Computed values

| Crystal | System | Functional | Remark | Result |
|---|---|---|---|---|
| adsorbed SO2 on clean CoSi2(111) with a Si–Co–Si triple layer as the outermost layer | coverage 0.91 per nm², intact | r2SCAN+rVV10 | - | shortest bond from adsorbate S to surface Co 2.15 Å; shortest bond from adsorbate O to surface Si 1.75 Å; largest change in S-O bond length on adsorption 0.197 Å |
| ethyl mercaptan adsorbed on the clean (0001) surface of cobalt | coverage 1.19 per nm², intact | vdW-DF2 | at best metastable, as a reacted form is lower in r2SCAN+rVV10 | shortest bond from adsorbate S to surface Co 2.33 Å |